| Formula | Space group | Functional | Remark | Energy of mixing ΔE_mix (reference states: KBr₂ and KI₂, both in space group C2/m) [meV/atom] |
|---|---|---|---|---|
| Br1 I1 K1 | No. 12 | LDA | doubtful: it includes the strain energy of another functional's geometry | -41.12 |